First-principles data

1. trigonal dilanthanum triselenide (space group P-3m1, #164): r2SCAN E_f -2.3 eV/atom [measured: La2Se3 (I-43d): formation enthalpy = -223 kcal/mol, or -1.93 eV/atom (298 K)]
2. NbRe (space group Pm-3m): r2SCAN theoretical density 14.27 g/cm^3, energy of cohesion 7.34 eV/atom, density of states at the Fermi energy 0.22 per eV per atom [measured: Nb0.5Re0.5 (alloy, σ, P42/mnm): density = 14.4 g/cm³]
3. Co5F12 (space group P-1): r²SCAN+U cell volume per atom 13 Å³ per atom
4. trigonal Al2Ta6O11 (space group P-3m1, #164): HSE06 calculated energy gap 1.9 eV
5. orthorhombic YAg2BiSe4 (space group Imma, #74): HSE06 calculated smallest direct band-gap energy Eg,dir 1.76 eV
6. Rb3Re3AuAs3 (space group P63/m): r²SCAN+rVV10 E_f -0.2 eV/atom
7. B2 ScRu (space group Pm-3m, #221): PBE theoretical density 7.33 g/cm^3, E_hull (compound itself excluded from the hull) -101 meV atom⁻¹, energy of cohesion 5.95 eV/atom, density of states at the Fermi energy 0.98 per eV per atom [measured: density = 7.4 g/cm³ (B2)]
8. tetragonal CaMoF6 (space group P4/mnc, #128): r²SCAN+U calculated smallest direct band-gap energy Eg,dir 2.01 eV
9. monoclinic Co2F5 (space group C2, #5): r²SCAN+U theoretical density 4.12 g/cm^3, E_hull (compound itself excluded from the hull) 52 meV atom⁻¹
10. orthorhombic Na3NdO3 (space group Imma, #74): r2SCAN E_f -2.1 eV/atom
11. tetragonal dipotassium hexabromoosmate (space group I4/mmm, #139): r2SCAN E_f -1.1 eV/atom
12. Mn2Fe3F15 (space group C2/c): r²SCAN+U theoretical density 3.66 g/cm^3, E_hull (compound itself excluded from the hull) 1 meV atom⁻¹
13. hexagonal disodium peroxide (space group P-62m, #189): r2SCAN E_f -1.2 eV/atom [measured: formation enthalpy = -511.7 kJ/mol, or -1.326 eV/atom (298 K)]
14. trigonal Ni2Ga2Sn (space group P3m1, #156): PBE E_f -0.3 eV/atom
15. tetragonal SmCu2O4 (space group I41/a, #88), spin polarization neglected: PBE E_f -1.6 eV/atom
16. tetragonal iron orthotantalate (space group I41md, #109): r²SCAN+rVV10 theoretical density 7.57 g/cm^3, E_hull (compound itself excluded from the hull) 17 meV atom⁻¹, energy of cohesion 6.64 eV/atom
17. HgMo2F6 (space group Fm-3m): r²SCAN+U magnetization M 0.0 μ_B/atom
18. rhombohedral Ho3InO6 (space group R3, #146): optB86b-vdW (remark: 4f moments left out) magnetization M 0.0 μ_B/atom
19. rhombohedral FeTiN2 (space group R-3m, #166), spin polarization neglected: r²SCAN+rVV10 theoretical density 6.44 g/cm^3, energy of cohesion 5.84 eV/atom, density of states at the Fermi energy 0.046 per eV per atom
20. cubic TiPtPb (space group F-43m, #216): r2SCAN E_f -0.6 eV/atom
21. titanite (calcium titanosilicate) (space group C2/c, #15): r2SCAN magnetization M 0.0 μ_B/atom
22. hexagonal Be3BN3 (space group P63, #173): HSE06 calculated energy gap 5.2 eV
23. cubic ordered Sr0.5Ca0.5FeO3 (space group Fm-3m, #225): r²SCAN+U maximum local magnetic moment 3.47 μB, saturation magnetic polarisation Js 0.84 T, unsigned degree of spin polarisation at EF 100 %, FM stabilisation energy against the most favourable competing order 98 meV per magnetic atom
24. K2Zn3Te4 (space group C222): HSEsol magnetization M 0.0 μ_B/atom